formula, space group, system, functional, result
trigonal CdZnTe2, P3m1, "+1.5% uniaxial strain along [11-20], other dimensions held", PBEsol, mean NN distance 2.682 Å; shortest Te–neighbor distance in the first coordination shell 2.637 Å; longest Te–X distance (X = first-shell neighbor) 2.801 Å
monoclinic WMoSi4, C2/m, "+2.25% biaxial strain in the (001) plane, other dimensions held", PBE, mean NN distance 2.644 Å; shortest W–neighbor distance in the first coordination shell 2.650 Å; longest W–X distance (X = first-shell neighbor) 2.694 Å
MoReSe4, -, "two-dimensional (2D) nanosheet, on the lattice of MoReS4", PBE, mean NN distance 2.518 Å; thickness excluding van der Waals radii 3.690 Å; mean bond length between the Se site and its 3 nearest neighbours 2.537 Å
rhombohedral MgCdSn2O6, R3, +3.6% shear strain between [11-20] and [0001], PBE, mean NN distance 2.089 Å; shortest Sn–neighbor distance in the first coordination shell 2.063 Å; longest Sn–X distance (X = first-shell neighbor) 2.164 Å
Ta3NbO10, Pm, "+3.6% biaxial strain in the (001) plane, other dimensions held", LDA, mean NN distance 1.849 Å; shortest Ta–neighbor distance in the first coordination shell 1.800 Å; longest Ta–X distance (X = first-shell neighbor) 2.018 Å
ZrPI, -, "two-dimensional (2D) nanosheet, +1% biaxial strain in its plane", PBEsol, mean NN distance 2.694 Å; thickness excluding van der Waals radii 3.213 Å; shortest P–neighbor distance in the first coordination shell 2.524 Å; longest P–X distance (X = first-shell neighbor) 2.524 Å
monoclinic Ni3Cu3Sn2, Pm, "+2% uniaxial strain along [100], other dimensions held", r2SCAN, mean NN distance 2.585 Å; shortest Cu–neighbor distance in the first coordination shell 2.540 Å; longest Cu–X distance (X = first-shell neighbor) 2.918 Å
tetragonal Zn5S4Te, I-4m2, "-4.5% biaxial strain in the (001) plane, other dimensions held", LDA, mean NN distance 2.266 Å; shortest Zn–neighbor distance in the first coordination shell 2.242 Å; longest Zn–X distance (X = first-shell neighbor) 2.475 Å
ZnSnO2, -, two-dimensional (2D) nanosheet, PBEsol, mean NN distance 2.050 Å; thickness excluding van der Waals radii 1.561 Å; lattice constant a 3.876 Å; mean bond length between the Zn site and its 4 nearest neighbours 1.987 Å
MoO3, -, "sheet, -1.6% biaxial strain in its plane", PBE, mean NN distance 1.764 Å; thickness excluding van der Waals radii 6.541 Å; shortest Mo–neighbor distance in the first coordination shell 1.680 Å; longest Mo–X distance (X = first-shell neighbor) 2.130 Å
tetragonal Ni2Al5, I4/mmm, "+2.4% uniaxial strain along [110], other dimensions held", PBEsol, mean NN distance 2.574 Å; shortest Al–neighbor distance in the first coordination shell 2.452 Å; longest Al–X distance (X = first-shell neighbor) 2.935 Å
orthorhombic TaNb3O8, Cmmm, +5.4% shear strain between [010] and [100], r2SCAN, mean NN distance 2.002 Å; shortest Nb–neighbor distance in the first coordination shell 1.948 Å; longest Nb–X distance (X = first-shell neighbor) 2.177 Å
rhombohedral ScAgS2, R3m, +4.5% shear strain between [0001] and [11-20], PBEsol, mean NN distance 2.482 Å; shortest Sc–neighbor distance in the first coordination shell 2.525 Å; longest Sc–X distance (X = first-shell neighbor) 2.623 Å
cuprite Cu2O, -, "+2.4% biaxial strain in the (001) plane, other dimensions held", PBEsol, mean NN distance 1.869 Å; shortest Cu–neighbor distance in the first coordination shell 1.869 Å; longest Cu–X distance (X = first-shell neighbor) 1.869 Å
ZrTi4V2N7, R3m, "+2% biaxial strain in the (0001) plane, other dimensions held", PBE, mean NN distance 2.144 Å; shortest Ti–neighbor distance in the first coordination shell 2.136 Å; longest Ti–X distance (X = first-shell neighbor) 2.170 Å
AlFeP2S6, -, "sheet, +2.4% uniaxial strain along a shortest lattice vector", PBEsol, mean NN distance 2.146 Å; thickness excluding van der Waals radii 2.998 Å; shortest Fe–neighbor distance in the first coordination shell 2.446 Å; longest Fe–X distance (X = first-shell neighbor) 2.485 Å; lateral strain ε_lat (in-plane) -0.689 %
monoclinic ZrTiO4, P21, "+3% uniaxial strain along [010], other dimensions held", LDA, mean NN distance 1.992 Å; shortest Zr–neighbor distance in the first coordination shell 2.041 Å; longest Zr–X distance (X = first-shell neighbor) 2.223 Å
tetragonal K2Na2OI2, I4/mmm, +3.6% shear strain between [100] and [001], r2SCAN, mean NN distance 2.598 Å; shortest Na–neighbor distance in the first coordination shell 2.220 Å; longest Na–X distance (X = first-shell neighbor) 2.220 Å
tetragonal Hg5STe4, I4/mmm, on the lattice of Pb5STe4, PBE, mean NN distance 2.834 Å; mean bond length between the Hg site and its 6 nearest neighbours 3.246 Å
trigonal GaAlP2, P3m1, "+2% uniaxial strain along [1-100], other dimensions held", PBEsol, mean NN distance 2.376 Å; shortest Ga–neighbor distance in the first coordination shell 2.377 Å; longest Ga–X distance (X = first-shell neighbor) 2.390 Å
Sc3Al2N5, R-3m, "-4.5% biaxial strain in the (0001) plane, other dimensions held", PBE, mean NN distance 2.098 Å; shortest Al–neighbor distance in the first coordination shell 2.033 Å; longest Al–X distance (X = first-shell neighbor) 2.055 Å
GeS2, -, "sheet, -1.5% uniaxial strain in its plane, at right angles to a shortest lattice vector", PBEsol, mean NN distance 2.235 Å; thickness excluding van der Waals radii 2.867 Å; shortest S–neighbor distance in the first coordination shell 2.232 Å; longest S–X distance (X = first-shell neighbor) 2.241 Å; lateral strain ε_lat (in-plane) -0.071 %
HfTe2, -, "sheet, +2% biaxial strain in its plane", PBE, mean NN distance 2.916 Å; thickness excluding van der Waals radii 3.464 Å; shortest Hf–neighbor distance in the first coordination shell 2.916 Å; longest Hf–X distance (X = first-shell neighbor) 2.916 Å
CrZr3N4, R-3m, on the lattice of CrNb3N4, PBE, mean NN distance 2.157 Å; mean bond length between the Zr site and its 6 nearest neighbours 2.218 Å